compound & symmetry & case & theory & remark & result & expt. \\
\hline
monoclinic ZnMgO2 & C2/m & Au atom occupying a Zn lattice site (site 2 of 2), 1 in 6 & DFT-LDA & doubtful & calculated widest gap in the density of states around E_F 0.252 eV & Mg0.5Zn0.5O (alloy): band gap = 4.5 eV (film) \\
CuPt-ordered GaInP2 & - & - & GGA-PBE & - & calculated widest gap in the density of states around E_F 0.768 eV; calculated energy gap between occupied and unoccupied states 0.768 eV & band gap = 1.85 eV (CuPt-ordered, 298 K, ordered alloy, smallest gap observed) \\